First-principles data

When Be5Cu (F-43m) is calculated with TPSS, the formation enthalpy is -0.06 eV atom⁻¹. When Sc$_{2}$HfTe$_{4}$ (Cmmm) (+2% (001) biaxial strain, out-of-plane dimension fixed) is calculated with SevenNet-0 (machine-learned potential), the energy relative to the unstrained structure is 4.619 meV/atom and the average in-plane stress (tensile positive) is 1.264 GPa.